Computed values

trigonal HfNbZnC (P-3m1) was studied in r²SCAN+SOC, where its V/N equals 15.4 Å3/atom.
Within PBEsol+DMFT, tetragonal TiW4 (I4/m) is found to have a highest long-lived on-site d-electron moment in the paramagnetic (PM) phase of 0.100 μB, a max. d-shell μ_inst of 1.588 μB and a quasiparticle mass enhancement factor m*/m_b of 1.039.
Within TM, Sc4Ge2Br3Cl (Cm) (on the lattice of Y4Ge2Br3Cl) is found to have a computed smallest direct gap of 0.377 eV.
Within DFT-PBEsol, wurtzite aluminum monophosphide (+1.6% biaxial strain in the (0001) plane) is found to have a V/N of 20.9 Å3/atom.